Computed values

RuPtP (F-43m), -0.5% (110) biaxial strain by PBEsol+DMFT -> calculated band gap 0.00 eV
C6H4N2Se (P21/c), at 6 GPa by GW (G₀W₀@r²SCAN) -> calculated band gap 4.74 eV
tin ditelluride (SnTe2) (P6_3/mmc) by TPSS -> calculated band gap 0.00 eV
UPSe (P4/nmm), uniaxial [001] strain of +1.6% by DFT-LDA -> calculated band gap 0.00 eV
In6S2OSe6 (Imm2) by SCAN -> calculated band gap 1.41 eV
NbV3Mo2Si2 (Pmm2), +0.5% uniaxial strain along [010] by HSE06 hybrid DFT -> calculated band gap 0.00 eV
cadmium silicon phosphide chalcopyrite, uniaxial [110] strain of -0.8% by evGW0@PBEsol -> calculated band gap 1.93 eV [measured: unstrained CdSiP2 (I-42d): band gap = 2.2 eV]
NbFe2Pd8 (C2/m) by HSE06 hybrid DFT -> calculated band gap 0.00 eV
La2Sc4Sb2S (Cm) by DFT-LDA -> calculated band gap 0.00 eV
Cu2SiSe3 (Cc), -2.4% biaxial strain in the (010) plane by N12-SX -> calculated band gap 1.64 eV
Cs4Ag2PBi (Amm2) by HSE06 hybrid DFT -> calculated band gap 1.50 eV
CoSnF6 (I4/m), AFM stacking of FM (101) layers by HSE06 hybrid DFT (remark: doubtful: the cells may differ in a second way, such as a distortion that only some of them made, so their differences needn't come from the stated change) -> calculated band gap 3.82 eV
UAl3 (Pm-3m), +1.5% uniaxial strain along [001] by HSE06 hybrid DFT (remark: not the ground state) -> calculated band gap 0.00 eV [measured: unstrained UAl3 (Pm-3m): band gap = 0 eV (a metal, no gap)]
Mg2CdZnS4 (P3m1), -1.2% (0001) biaxial strain by LAK -> calculated band gap 2.81 eV
CsCoC4O4 (I-4), -1.5% biaxial strain in the (001) plane by DD-r²SCANH -> calculated band gap 6.63 eV
Mn3Hg3S4Te2 (P3m1), at the lattice parameters of Zn3Hg3S4Te2 by HSE06 hybrid DFT -> calculated band gap 0.00 eV